Simulation summary

1. Ni2Te3 [R-3c]: r²SCAN ΔEf -0.17 eV per atom
2. AgSn4 [P4/nbm]: r²SCAN ΔEf 0.15 eV per atom
3. Er3K3S8Sn [R-3m]: r2SCAN+rVV10 ΔEf -1.85 eV per atom
4. Y2Ni3RuAs4 [P-4m2]: r²SCAN ΔEf -0.81 eV per atom
5. MnO10P2V2 [P21/c]: r2SCAN+U ΔEf -2.49 eV per atom
6. AlCuMg [Amm2]: r²SCAN ΔEf -0.16 eV per atom
7. Bi3La3Y [P213]: r2SCAN+rVV10 ΔEf -1.07 eV per atom
8. Al5Cu6Mg2 [Pm-3]: r²SCAN ΔEf -0.26 eV per atom
9. Cl7Tl4V [C2/m]: r2SCAN+U+rVV10 ΔEf -1.25 eV per atom
10. Li3Pa2RhSe6 [C2/m]: r²SCAN ΔEf -1.40 eV per atom
11. Cu14GaIn [P4/mmm]: r²SCAN ΔEf -0.01 eV per atom
12. CoF3 [C2/c]: r2SCAN+U ΔEf -2.13 eV per atom [experiment: CoF3 (R-3c): formation enthalpy = -811.2 kJ/mol (298 K)]